Simulation summary

1. gaseous V(OH), name: hydroxovanadium: ωB97M-V//ωB97X-D3(BJ) V 4s AO contribution to the ionized MO (vertical ionization) 71 %, V 3d AO contribution to the ionized MO (vertical ionization) 22 %, weight of the vertical-ionisation hole orbital outside the span of the occupied free-atom shells 6 %, root-mean-square radius of the orbital emptied on vertical ionisation 1.8 Å
2. gaseous V(NEtMe), name: (ethylmethylamido)vanadium: ωB97M-V//ωB97X-D3(BJ) V 4s AO contribution to the ionized MO (vertical ionization) 71 %, V 3d AO contribution to the ionized MO (vertical ionization) 23 %, weight of the vertical-ionisation hole orbital outside the span of the occupied free-atom shells 5 %, root-mean-square radius of the orbital emptied on vertical ionisation 1.8 Å